tetragonal CsLiCdTe₂ (space group I4̄m2, tetragonal), K_{Cs} defect, 1-in-9 replacement
functional: DFT (LDA)
remark: doubtful: it includes the strain energy of another functional's geometry
energy of substitution: 0.5 eV

orthorhombic VPd₁₁ (space group Cmmm, orthorhombic), (010) facet, 11.6 Å thin film
functional: HSEsol
workfunction: 5.1 eV